Task: estimate the PBE result for InN (indium nitride) in F-43m.
Answer: transverse elastic wave velocity in the polycrystal 2.802 km/s and Debye temperature from elastic constants 369.4 K
In the lab, InN (P63mc) shows a Debye temperature of 660 K (calorimetric, fit over narrow temperature range, heat capacity Debye fit).

Q: What does PBE give for CdZn2S2Te in Imm2?
A: The transverse elastic wave velocity in the polycrystal is 2.123 km/s and the Debye temperature from elastic constants is 242.4 K.

Task: estimate the PBEsol result for the Ru-Cu compound Ru3Cu in Pmm2.
Answer: transverse elastic wave velocity in the polycrystal 3.190 km/s and Debye temperature from elastic constants 452.8 K

Task: estimate the r2SCAN+D3(BJ) result for ZrGeO4 (zirconium germanate) in Cmmm.
Answer: transverse elastic wave velocity in the polycrystal 4.514 km/s and Debye temperature from elastic constants 673.0 K

Task: estimate the rigid-ion Morse (force field) result for SnSiGe2O8 in C2/c.
Answer: transverse elastic wave velocity in the polycrystal 4.902 km/s and Debye temperature from elastic constants 761.4 K

Q: What does PBEsol give for the Nb-Al compound NbAl in Cmmm?
A: The transverse elastic wave velocity in the polycrystal is 3.507 km/s and the Debye temperature from elastic constants is 458.7 K.

Task: estimate the PBEsol result for GeSn3O8 in C2/m.
Answer: transverse elastic wave velocity in the polycrystal 3.780 km/s and Debye temperature from elastic constants 557.0 K

Task: estimate the r2SCAN result for SiGe in Pmm2.
Answer: transverse elastic wave velocity in the polycrystal 4.005 km/s and Debye temperature from elastic constants 474.7 K